Q: What does AM05 give for HfZr3Se8 in P-43m (remark: doubtful)?
A: The direction-averaged hole mass mh (harmonic mean) is 0.348 mₑ.

Q: What does WC give for SiO2 in Ima2 (remark: doubtful)?
A: The direction-averaged hole mass mh (harmonic mean) is 4.492 mₑ.

Q: What does PBE give for Al3GaSb2As2 in Cmm2 ((001) in-plane biaxial strain of +1.2%)?
A: The direction-averaged hole mass mh (harmonic mean) is 0.169 mₑ.

Q: What does LDA give for OsSbS in P2_1/c?
A: The direction-averaged hole mass mh (harmonic mean) is 0.542 mₑ.

Task: estimate the RPBE result for Ba2SbF in P4/mmm.
Answer: direction-averaged hole mass mh (harmonic mean) 0.095 mₑ, Hill shear modulus 20.84 GPa, E_Hill 51.79 GPa, elastic constant C11 63.86 GPa and elastic constant C12 32.34 GPa

Task: estimate the PBEsol result for ZrTiO4 in P-4m2 (at 10 GPa) (remark: doubtful).
Answer: direction-averaged hole mass mh (harmonic mean) 1.359 mₑ

Q: What does LDA give for NaBiTi2O6 in P4mm?
A: The direction-averaged hole mass mh (harmonic mean) is 0.536 mₑ.

Task: estimate the PBEsol result for Sc2InGaS6 in R3.
Answer: direction-averaged hole mass mh (harmonic mean) 0.516 mₑ, Hill shear modulus 27.99 GPa, E_Hill 75.67 GPa, elastic constant C11 128.1 GPa and elastic constant C12 74.24 GPa

Q: What does PBEsol give for Ca2PbF6 in P-3m1?
A: The direction-averaged hole mass mh (harmonic mean) is 4.878 mₑ.

Task: estimate the r2SCAN result for GeSi3O8 in C2/m (6 GPa).
Answer: direction-averaged hole mass mh (harmonic mean) 1.237 mₑ

Q: What does PBEsol give for Ti2SiGeN4O2 in P1 ((001) in-plane biaxial strain of +1%) (remark: doubtful)?
A: The direction-averaged hole mass mh (harmonic mean) is 1.725 mₑ.

Q: What does PBEsol give for ScAlO3 in Cm (-1.6% uniaxial strain parallel to [100]) (remark: doubtful)?
A: The direction-averaged hole mass mh (harmonic mean) is 1.594 mₑ.